Formula	Case	Functional	Remark	5-cell median of log₁₀ permeability at 25 °C in the dilute limit, with permeability in mol·m/(m²·s·Pa)	5-cell median of log₁₀ permeability at 200 °C in the dilute limit, with permeability in mol·m/(m²·s·Pa)	5-cell median of log₁₀ permeability at 400 °C in the dilute limit, with permeability in mol·m/(m²·s·Pa)
organosilicate glass (SiCOH) with two methyl groups to three Si (modelled as Si27C18O45H54)	one H2 molecule	transition-state theory on r2SCAN on r2SCAN+rVV10 geometries	not checked against measurements; the glass is a bond-switching model; uncertain by an order of magnitude or more; a real film may be far more permeable; in some cells the top is approximate, as no saddle converged	-15.8	-14.5	-13.8